Computed values

At the r²SCAN level, Sn7S6Se in R-3 (+1.5% biaxial strain in the (11-20) plane) shows a computed E_gap of 0.00 eV.

At the BEEF-vdW level, BaSr4Sc in Amm2 (remark: doubtful: it includes the strain energy of another functional's geometry) shows an E_f of 0.21 eV atom⁻¹.

According to SG4, Ta8Nb2MnMo in I4/mmm has an electronic DOS in a window of about ±0.4 eV centered on the Fermi energy of 1.066 states/eV per atom.

According to MACE-MPA-0 (machine-learned potential), HfNb3Mo3Al in R3 has an elastic stiffness c44 of 82.97 GPa, a ν (Hill average) of 0.345, a speed of sound (longitudinal, polycrystalline) of 5.241 km/s, a transverse elastic wave velocity in the polycrystal of 2.551 km/s and a Debye temperature Θ_D from the average sound velocity of 330.3 K.

According to LDA, ordered MnGe0.5Sn0.5 in P4/mmm (constrained to the Mn2GeAl lattice) has an electronic DOS in a window of about ±0.2 eV centered on the Fermi energy of 1.019 states/eV per atom, an average band velocity magnitude at E_F of 2.760 10⁵ m/s, a spin polarization around the Fermi energy of -23.79 %, a maximum local spin moment of 0.592 μ_B, a magnetocrystalline anisotropy energy E_MCA (positive favors an easy axis) of 0.002 meV per atom and a MAE density (easy axis if positive) of 0.024 MJ/m³.

At the r²SCAN level, Li2CdSiS2Se2 in Cc ((001)-plane biaxial strain: +0.75%) shows a longest Li–X distance (X = first-shell neighbor) of 2.570 Å and a strain perpendicular to the (001) plane of -0.465 %.

At the GGA-PBEsol level, Os2B3 in P63/mmc shows an electronic DOS in a window of about ±0.2 eV centered on the Fermi energy of 0.181 states/eV per atom, a shear modulus (VRH average) of 209.8 GPa, an E_Hill of 526.2 GPa, an elastic stiffness c11 of 549.9 GPa, an elastic stiffness c12 of 215.8 GPa and an elastic stiffness c33 of 897.1 GPa.

At the GGA-PBEsol level, Ba3Ag2Bi4 in C2/m shows a Debye temperature Θ_D from the average sound velocity of 142.3 K.

According to r²SCAN, Sn3Ge5Se8 in Cm (Cm order with 75% unlike pairs) (remark: doubtful: it includes the strain energy of another functional's geometry) has an E_f of -0.29 eV atom⁻¹.

According to GGA-PBEsol, MnFe6Ge in P-6m2 (+3.6% uniaxial strain parallel to [11-20]) (remark: doubtful) has a volume per atom of 11.0 Å^3/atom.

According to M05-2X, C14H30Cl2N4O8 in P1 (under an applied pressure of 4 GPa) has a computed E_g (direct) of 9.095 eV.

According to r²SCAN, MoRh6Ga in P4/mmm (+2.4% uniaxial strain along [100], other dimensions held) (remark: doubtful) has an E(ε) − E(0) of 10.89 meV per atom.

According to GGA-PBEsol, ordered Cs0.5Rb0.5LaO2 in P-6m2 has a volume per atom of 19.9 Å^3/atom.

At the LDA level, Na2BaNb2O7 in I4/mmm shows a volume per atom of 13.0 Å^3/atom.

According to GGA-PBEsol, RbAg3I6 in Cmmm has an electronic DOS in a window of about ±0.2 eV centered on the Fermi energy of 0.394 states/eV per atom.

According to r²SCAN, Lu4Co2Sn5 in C2/m has an E_f of -0.49 eV atom⁻¹.